Computed values

With ωB97M-V/SMD//B3LYP-D4, we obtain for the aqueous-phase reaction between HF and SiF(OH)(GeH3)2 forming SiF2(OH)(GeH3) and GeH4 (1 M in pure H2O, no dissociation, no explicit solvent waters) (remark: checked against only a few measurements; the continuum hydrates HF too weakly) a Gibbs energy of reaction at 25 °C of -142.8 kJ/mol and an electronic energy of reaction of -135.1 kJ/mol.

Calculations on layered hexagonal AlN with its layers held flat and P on 8.33% of the anion sites (variable-cell relaxation to zero stress, Al48P4N44 supercell) with r²SCAN+rVV10 (remark: not checked against measurements) yield a lattice constant a of 3.335 Å and a lattice constant c of 4.345 Å.

Calculations on the etch step *AsH + HBr(g) → Br (on 1 Ga) + *AsH-H (HBr splitting its H-Br bond; once the site has reacted with 1 HBr) on bare GaAs(110) (1.35 nm² cell) with HSE06-D3(BJ)//r²SCAN+rVV10 (remark: its k-points omit Γ, so the gap may be too wide) yield a calculated gap of the thin slab with its surface states (before the step) of 2.05 eV, a highest occupied level of the slab (before the step, relative to vacuum) of -5.94 eV, a lowest unoccupied level of the slab (before the step, relative to vacuum) of -3.89 eV, a calculated gap of the thin slab with its surface states (after the step, with any gaseous product gone) of 2.05 eV, a highest occupied level of the slab (after the step, with any gaseous product gone, relative to vacuum) of -6.13 eV and a lowest unoccupied level of the slab (after the step, with any gaseous product gone, relative to vacuum) of -4.08 eV.

With LDA on r²SCAN+rVV10 geometries, we obtain for a shorted capacitor of polar (Pca21) ZrO2 (001) between W(110) electrodes (8 cation planes thick, bcc W strained to fit the film, abrupt single-domain model, polarization counted from cubic fluorite, with 1/2 H added for each outermost cation at its top interface, polarized toward the top interface) (remark: not checked against measurements) a shift of the top interface's electron barrier from the stoichiometric interface's of -0.18 eV.